Computed values

formula, symmetry, case, method, remark, result
MgTi5N6, C2/m, -, DFT-r2SCAN, -, density of electronic states g(E) within roughly 0.4 eV on either side of the Fermi level 0.309 states/eV per atom
Ca2Au4AgAl3, P-4m2, -, DFT-r2SCAN, -, density of electronic states g(E) within roughly 0.4 eV on either side of the Fermi level 0.396 states/eV per atom
TaZrC2, "R-3m, no. 166", "vanadium substitutional on Zr, substitution level 1/8", BEEF-vdW, -, density of electronic states g(E) within roughly 0.4 eV on either side of the Fermi level 0.315 states/eV per atom
VTi2WO8, "Cmmm, no. 65", -, DFT-r2SCAN, not the ground state, density of electronic states g(E) within roughly 0.4 eV on either side of the Fermi level 0.330 states/eV per atom; spin polarisation near the Fermi level 59.00 %; maximum site-projected spin moment 1.822 μB
ordered YAs0.25Sb0.75, "Cmmm, no. 65", -, MVS, -, density of electronic states g(E) within roughly 0.4 eV on either side of the Fermi level 0.090 states/eV per atom
NbZr5HfN7, "R3m, no. 160", -, TM, -, density of electronic states g(E) within roughly 0.4 eV on either side of the Fermi level 0.340 states/eV per atom
AlInNi2Pd2Ti2, "P-4m2, no. 115", -, HSEsol, -, density of electronic states g(E) within roughly 0.4 eV on either side of the Fermi level 0.541 states/eV per atom
OsScGe, "P-62m, no. 189", "As substitutional on Ge (next to 6 Os and 3 Sc), substitution level 1/9", AM05, -, density of electronic states g(E) within roughly 0.4 eV on either side of the Fermi level 0.348 states/eV per atom
Pd2B, "Pnnm, no. 58", "Ga substitutional on B, substitution level 1/8", DFT-PBEsol, -, density of electronic states g(E) within roughly 0.4 eV on either side of the Fermi level 0.269 states/eV per atom
L12 Ni3Sn, Pm-3m, "Ag substituting for Ni, 1 in 24", DFT-PBEsol, -, density of electronic states g(E) within roughly 0.4 eV on either side of the Fermi level 0.664 states/eV per atom
Pd4Au3Al, I4/mmm, "neutral Pd vacancy, 32-atom cell", HISS, -, density of electronic states g(E) within roughly 0.4 eV on either side of the Fermi level 0.196 states/eV per atom
ZnPdRh2Sc4, "R-3m, no. 166", "neutral antisite Rh on the Pd sublattice, supercell of 32 atoms", DFT-r2SCAN, -, density of electronic states g(E) within roughly 0.4 eV on either side of the Fermi level 0.534 states/eV per atom
NbSiSe, "P4/nmm, no. 129", -, HISS, -, density of electronic states g(E) within roughly 0.4 eV on either side of the Fermi level 0.298 states/eV per atom
Ir4MnV3, "Cmmm, no. 65", "Co substitutional on Ir (site 2 of 2), substitution level 1/16", DFT-r2SCAN, doubtful, density of electronic states g(E) within roughly 0.4 eV on either side of the Fermi level 0.719 states/eV per atom; spin polarisation near the Fermi level -23.25 %; total spin moment per cell 2.333 μB; maximum site-projected spin moment 3.344 μB
V2MoFe, Fm-3m, "Ru substituting for Fe, 1 in 8", DFT (LDA), -, density of electronic states g(E) within roughly 0.4 eV on either side of the Fermi level 0.843 states/eV per atom
Ni5Ir3Si8, "Cm, no. 8", "neutral Si vacancy defect (site 5 of 6), supercell of 32 atoms", DFT (LDA), -, density of electronic states g(E) within roughly 0.4 eV on either side of the Fermi level 0.301 states/eV per atom